First-principles data

[HSE06@PBE] hexagonal HfSiC2 (space group No. 186), +1.5% (10-10) biaxial strain: computed direct band gap = 1.718 eV